{"formula": "amorphous Ga-Zn-O with Ga:Zn = 1:1", "case": "Ga atom (bonded to 4 O; 3.77 Å from the defect) at interstitial H (charge +1; as a hydroxyl; nearest metals Zn at 2.3 Å, Zn at 2.4 Å, Zn at 2.4 Å, Zn at 2.6 Å and Ga at 3.6 Å)", "xc": "r2SCAN meta-GGA", "remark": "such values missed their lab check; a learned potential made the glass", "quadrupole coupling C_Q of ⁷¹Ga [MHz]": 6.6, "field-gradient asymmetry η": 0.61}